Simulation summary

Calculations on a surface Al atom (bonded to 6 Ru and 4 Al, and to Ga of the adsorbate; 0.1 Å below the adsorbate-free surface's top heavy atom) beside intact adsorbed GaEt3 on clean RuAl(110) surface (coverage 1.00 per nm²) with r2SCAN+rVV10 (remark: partly dissociated, with a bond stretched by over 18%; at best metastable, as a reacted form is lower) yield a shortest bond length Al-Ru of 2.48 Å, a longest bond length Al-Ru of 2.63 Å, a shortest bond length Al-Al of 2.84 Å, a longest bond length Al-Al of 3.00 Å and a bond length Al-Ga (to the adsorbate) of 2.64 Å.